PdPtSe4 (space group P2_1/c, no. 14), uniaxial [001] strain of +1.6%; PBEsol; calculated energy band gap: 0.00 eV
AlInB2N4 (space group Pm, no. 6), (010) plane strained biaxially by +3%, remaining dimensions unchanged; HSE06@PBE; calculated energy band gap: 1.50 eV